formula  symmetry  case  theory  remark  electron effective mass [m_e]
ordered IrAsTe0.75Se0.25  R3, no. 146  -  PBEsol  doubtful  0.69
GaMg2SbN4  Pmc21, no. 26  -  optPBE-vdW  -  0.14
ordered Zr0.5Ti1.5Ni2InSb  C2, no. 5  -  r²SCAN+rVV10  doubtful  0.68
MgCdSe2  P-4m2  -  r²SCAN+D3(BJ)-ATM  -  0.17
ordered Cd0.75Zn0.25S0.5Te0.5  P3m1, no. 156  -  r²SCAN+SOC  doubtful: the gap is so narrow that the bands may be inverted  0.12
Mg3ZnAg2F10  Cm  -  PBEsol  -  0.53
AgBaF5  P-1, no. 2  -  AM05  doubtful  3.76
ordered MgS0.6Te0.4  Immm, no. 71  -  MS2  doubtful  0.28
Mg2CaP2O8  P-3, no. 147  -  HISS  -  0.53
MnK2I5  I4mm, no. 107  -  r2SCAN  doubtful  1.24
CsAc2F7  Cmmm  -  PBEsol  -  0.53
LaNa2SbS4  P2/m, no. 10  -  TASK  -  0.47
Bi2Te2O7  C2/m  -  PBEsol  doubtful  0.67
Pt3NiTi4Ge4  P-43m, no. 215  -  HISS  -  0.95
SnAu2S2Te  Cmc21, no. 36  -  PBEsol  -  0.32
Cd6S2Se3Te  P31m  -  PBEsol+D3(BJ)  -  0.07
NaCsPo  P4/nmm, no. 129  -  TASK  -  0.27
SrCu2SiS4  I-42m  -  N12  -  0.28
Zn3HgS2Se2  C2  -  r2SCAN  -  0.13
InCdRbI6  P312, no. 149  -  MGGAC  -  1.02
Hf3S5Se  Cm, no. 8  -  HSE06+D3  doubtful  0.57
InS  R-3m  sheet, 1 layer  r²SCAN+D3(BJ)-ATM+SOC  -  0.25
Ga4NAsPSb  C2, no. 5  -  r2SCAN  -  0.08
ordered Mg0.5Zn0.125Cd0.375S  P1, no. 1  -  PBEsol  -  0.20